{"formula": "(100) crystal plane of beta-phase ZrF4, as a surface", "case": "reaction Zr* + F* + Hhfac(g) → Zr(hfac)* + HF(g) at a top Zr atom (originally bonded to 6 F), surface area of 1.54 nm² per cell", "xc": "RPBE//r2SCAN+rVV10", "remark": "not checked against measurements", "ΔE_uptake of the ligand [eV]": 0.62}
{"formula": "NiCl2(10-14) surface", "case": "reaction Ni* + Cl* + HCOOH(g) → Ni(HCOO)* + HCl(g) at a top Ni atom (originally bonded to 5 Cl), surface area of 1.44 nm² per cell", "xc": "r2SCAN+rVV10", "remark": "not checked against measurements", "ΔE_uptake of the ligand [eV]": 0.37}
{"formula": "fluorinated rutile SnO2(110), with 9.3 F per nm²", "case": "reaction Sn* + F* + HCOOH(g) → Sn(HCOO)* + HF(g) at a top Sn atom (originally bonded to 5 O and 1 F), 1.29 nm² cell", "xc": "HSE06-D3(BJ)//r2SCAN+rVV10", "remark": "not checked against measurements; a state may be metastable; sensitive to the slab's thickness", "ΔE_uptake of the ligand [eV]": 0.16}
{"formula": "SnF4(001) surface", "case": "reaction SnCl* + F* + HCl(g) → SnCl2* + HF(g) at a top Sn atom (originally bonded to 6 F), surface area of 1.65 nm² per cell", "xc": "HSE06-D3(BJ)//r2SCAN+rVV10", "remark": "not checked against measurements; a state may be metastable", "ΔE_uptake of the ligand [eV]": 0.26}
{"formula": "α-AlF3(01-12) with a single AlF3 ad-unit", "case": "reaction Al* + F* + HCOOH(g) → Al(HCOO)* + HF(g) at the added Al atom (originally bonded to 5 F), surface area of 1.92 nm² per cell", "xc": "ωB97M-V//r2SCAN+rVV10", "remark": "not checked against measurements; a state may be metastable", "ΔE_uptake of the ligand [eV]": -0.28}
{"formula": "LiF(100) surface", "case": "reaction Li* + F* + Sn(acac)2(g) → Li(acac)* + SnF(acac)(g) at a top Li atom (originally bonded to 5 F), surface area of 1.18 nm² per cell", "xc": "HSE06-D3(BJ)//r2SCAN+rVV10", "remark": "not checked against measurements", "ΔE_uptake of the ligand [eV]": 0.58}
{"formula": "LaF3(0001) surface", "case": "reaction La(C2H5)* + F* + Zn(C2H5)2(g) → La(C2H5)2* + ZnF(C2H5)(g) at a top La atom (originally bonded to 9 F), surface area of 1.33 nm² per cell", "xc": "RPBE//r2SCAN+rVV10", "remark": "not checked against measurements; a state may be metastable", "ΔE_uptake of the ligand [eV]": 2.13}
{"formula": "clean α-Al2O3(0001)", "case": "reaction Al* + H(Me2amd)(g) → Al(Me2amd)* + H* (on O) (Me2amd = N,N'-dimethylacetamidinate) at a top Al atom (originally bonded to 3 O), surface area of 1.37 nm² per cell", "xc": "RPBE//r2SCAN+rVV10", "remark": "not checked against measurements; a state may be metastable", "ΔE_uptake of the ligand [eV]": -1.49}
{"formula": "a-HfO2 surface, F surface density 6.7 nm⁻²", "case": "reaction Hf* + F* + C2H6(g) → Hf(C2H5)* + HF(g) at a top Hf atom (originally bonded to 5 F and 1 O), surface area of 1.19 nm² per cell", "xc": "ωB97M-V//r2SCAN+rVV10", "remark": "not checked against measurements; one patch of a glass that a learned potential made; the surface is metastable, as it has a lower form", "ΔE_uptake of the ligand [eV]": 2.30}
{"formula": "amorphous HfF4", "case": "reaction Hf* + F* + Hacac(g) → Hf(acac)* + HF(g) at a top Hf atom (originally bonded to 6 F), 1.39 nm² cell", "xc": "HSE06-D3(BJ)//r2SCAN+rVV10", "remark": "not checked against measurements; one site of one small amorphous model", "ΔE_uptake of the ligand [eV]": -0.99}
{"formula": "fluorinated β-Ga2O3(010) with 11.6 F/nm²", "case": "reaction Ga(CH3)2* + F* + CH4(g) → Ga(CH3)3* + HF(g) at a top Ga atom (originally bonded to 3 F and 2 O), surface area of 1.37 nm² per cell", "xc": "HSE06-D3(BJ)//r2SCAN+rVV10", "remark": "not checked against measurements; a state may be metastable; the surface is metastable, as it has a lower form", "ΔE_uptake of the ligand [eV]": 1.86}
{"formula": "amorphous SiO2 with 1.4 free OH per nm²", "case": "reaction Si* + H(Me2amd)(g) → Si(Me2amd)* + H* (on O) (Me2amd = N,N'-dimethylacetamidinate) at a top Si atom (originally bonded to 4 O), surface area of 1.45 nm² per cell", "xc": "ωB97M-V//r2SCAN+rVV10", "remark": "not checked against measurements; a state may be metastable; one patch of a glass that a learned potential made; the site is in a strained three-membered ring; the surface is metastable, as it has a lower form", "ΔE_uptake of the ligand [eV]": -1.57}
{"formula": "clean Cr2O3(01-12)", "case": "reaction Cr(acac)2* + Hacac(g) → Cr(acac)3* + H* (on O) at a top Cr atom (originally bonded to 5 O), surface area of 1.32 nm² per cell", "xc": "HSE06-D3(BJ)//r2SCAN+rVV10", "remark": "not checked against measurements; a state may be metastable; crowded by its periodic images", "ΔE_uptake of the ligand [eV]": -1.19}
{"formula": "fluorinated anatase TiO2(101) surface bearing 10.3 F per nm²", "case": "reaction Ti* + F* + Hacac(g) → Ti(acac)* + HF(g) at a top Ti atom (originally bonded to 4 O and 2 F), surface area of 1.16 nm² per cell", "xc": "RPBE//r2SCAN+rVV10", "remark": "not checked against measurements", "ΔE_uptake of the ligand [eV]": 0.82}
{"formula": "fluorinated wurtzite ZnO(10-10), with 11.9 F per nm²", "case": "reaction Zn* + N2H4(g) → Zn(N2H4)* at a top Zn atom (originally bonded to 4 F and 1 O), 1.34 nm² cell", "xc": "ωB97M-V//r2SCAN+rVV10", "remark": "not checked against measurements; the surface is metastable, as it has a lower form", "ΔE_uptake of the ligand [eV]": -1.46}
{"formula": "unmodified (-111) face of monoclinic-phase ZrO2", "case": "reaction Zr(Me2amd)2* + H(Me2amd)(g) → Zr(Me2amd)3* + H* (on O) (Me2amd = N,N'-dimethylacetamidinate) at a top Zr atom (originally bonded to 6 O), surface area of 1.33 nm² per cell", "xc": "RPBE//r2SCAN+rVV10", "remark": "not checked against measurements; a state may be metastable; crowded by its periodic images; the last uptake includes an O atom's return to its site", "ΔE_uptake of the ligand [eV]": 0.43}
{"formula": "surface-fluorinated bixbyite In2O3(111) (F coverage: 3.4 atoms/nm²)", "case": "reaction In* + F* + CH4(g) → In(CH3)* + HF(g) at a top In atom (originally bonded to 3 O and 3 F), surface area of 1.78 nm² per cell", "xc": "HSE06-D3(BJ)//r2SCAN+rVV10", "remark": "not checked against measurements; a state may be metastable", "ΔE_uptake of the ligand [eV]": 1.85}
{"formula": "HfF4(100)", "case": "reaction HfI3* + F* + SiI4(g) → HfI4* + SiFI3(g) at a top Hf atom (originally bonded to 6 F), 1.52 nm² cell", "xc": "RPBE//r2SCAN+rVV10", "remark": "not checked against measurements", "ΔE_uptake of the ligand [eV]": 0.04}
{"formula": "fluorinated bixbyite Y2O3(111), with 3.1 F per nm²", "case": "reaction Y(CH3)2* + F* + Al(CH3)3(g) → Y(CH3)3* + AlF(CH3)2(g) at a top Y atom (originally bonded to 3 O and 3 F), 1.94 nm² cell", "xc": "HSE06-D3(BJ)//r2SCAN+rVV10", "remark": "not checked against measurements; a state may be metastable", "ΔE_uptake of the ligand [eV]": 0.91}
{"formula": "CaF2(111) surface", "case": "reaction Ca* + F* + SiBr4(g) → CaBr* + SiFBr3(g) at a top Ca atom (originally bonded to 7 F), surface area of 1.52 nm² per cell", "xc": "rev-vdW-DF2//r2SCAN+rVV10", "remark": "not checked against measurements", "ΔE_uptake of the ligand [eV]": -0.63}
{"formula": "5-fold site on the GaF3(01-12) surface", "case": "reaction Ga* + F* + C2H6(g) → Ga(C2H5)* + HF(g) at a top Ga atom (originally bonded to 5 F), surface area of 2.01 nm² per cell", "xc": "rev-vdW-DF2//r2SCAN+rVV10", "remark": "not checked against measurements; a state may be metastable", "ΔE_uptake of the ligand [eV]": 1.28}
{"formula": "Mo(110) with an adatom", "case": "reaction Mo(CO)5* + CO(g) → Mo(CO)6* at the added Mo atom (originally bonded to 4 Mo), 1.75 nm² cell", "xc": "rev-vdW-DF2//r2SCAN+rVV10", "remark": "not checked against measurements; a ligand lies nearer to the terrace than to the adatom; a state may be metastable", "ΔE_uptake of the ligand [eV]": -0.14}
{"formula": "clean MgO(100)", "case": "reaction Mg* + H(Me2amd)(g) → Mg(Me2amd)* + H* (on O) (Me2amd = N,N'-dimethylacetamidinate) at a top Mg atom (originally bonded to 5 O), surface area of 1.41 nm² per cell", "xc": "HSE06-D3(BJ)//r2SCAN+rVV10", "remark": "not checked against measurements; a state may be metastable", "ΔE_uptake of the ligand [eV]": -1.10}
{"formula": "amorphous AlOF", "case": "reaction AlI* + F* + SiI4(g) → AlI2* + SiFI3(g) at a top Al atom (originally bonded to 4 F and 2 O), in a rebuilt form of the surface, 1.39 nm² cell", "xc": "rev-vdW-DF2//r2SCAN+rVV10", "remark": "not checked against measurements; a state may be metastable; one site of one small amorphous model", "ΔE_uptake of the ligand [eV]": 0.28}